| formula | symmetry | theory | mean atomic volume [Å3/atom] |
|---|---|---|---|
| Ta₄Pd₃Pt₃ | #65 | r²SCAN | 16 |
| HfTiS4 | P-3m1 | rev-vdW-DF2 | 20 |